Simulation summary

| formula | symmetry | functional | remark | formation energy [eV/atom] |
|---|---|---|---|---|
| Ta2WCu | Fm-3m | rSCAN | doubtful: it includes the strain energy of another functional's geometry | 0.11 |